First-principles data

1. S diffusion along the [1-100] symmetric tilt boundary with a (11-22) boundary plane in hcp Ru: PBEsol (remark: the same calculation in r2SCAN missed its lab check) Arrhenius activation energy for diffusion along [1-100], including any point-defect formation term 2.93 eV, Arrhenius activation energy for diffusion along [11-2-3], including any point-defect formation term 2.27 eV, activation energy difference relative to bulk diffusion, along the easiest direction -0.96 eV, segregation-corrected activation energy difference, Q_gb + E_seg − Q_bulk (easiest direction) -1.84 eV